Formula	Symmetry	Method	Result
ZnPaCl₆	C2/m	r²SCAN+rVV10	effective density of states for holes at T = 300 K 2.6e+21 per cm³; ΔE to next VB (same spin) 2.68 eV; absolute energy difference between the majority- and minority-spin VBMs 2.72 eV
FrMoF₆	Immm	r²SCAN+U	E_hull 0.0 meV/atom; ρ_calc 2.90 g cm⁻³; ΔEf with SOC -2.814 eV/atom
YAu2Ge	Cmcm	r2SCAN	cell volume per atom 19.8 A^3/atom
BaCu₂S₃	Immm	r2SCAN	bulk elastic modulus 70 GPa
Sc₆CoBi₂	P6̄2m	r2SCAN	average QTAIM charge of Sc 1.27 e; average QTAIM charge of Co -3.43 e; average QTAIM charge of Bi -2.08 e
C₁₂H₁₅BrN₂O₂	P2₁/m	r²SCAN+rVV10	principal component of the electric field gradient at the bromine site 84.6 ×10²¹ V/m²; quadrupole asymmetry parameter for bromine 0.11; Br NQCC (absolute value) 632 MHz; frequency of the uppermost Br NQR line 316 MHz
Li₂Cu₂IrO₆	C2/m	HSE06	computed band gap Eg 1.63 eV
La₂Ni₄Ge₃As	P4mm	r2SCAN	plasma energy 4.21 eV; root-mean-square Fermi velocity 4.32 ×10⁵ m/s; product of electrical resistivity ρ and carrier mean free path λ 13.2 ×10⁻¹⁶ Ω m²; smallest principal plasma frequency 3.77 eV; Drude plasma energy (maximum over directions) 4.97 eV; ρ × λ (best axis) 11.4 ×10⁻¹⁶ Ω m²
Sc₄RuPt₃	P4/mmm	r2SCAN	nearest-neighbour bond length d(Sc–Ru) 2.78 Å; nearest-neighbour bond length d(Sc–Pt) 2.82 Å
K3Zr(SO4)F5·H2O	P21/c	HSE06	computed band gap Eg 7.30 eV
Fe₃AuN	Pm3̄m	r2SCAN	average QTAIM charge of Fe 0.84 e; average QTAIM charge of Au -0.96 e; average QTAIM charge of N -1.55 e
CdIn₄As₄S	R3m	r²SCAN+rVV10	average QTAIM charge of Cd 0.82 e; average QTAIM charge of In 0.87 e; average QTAIM charge of As -0.83 e; average QTAIM charge of S -0.95 e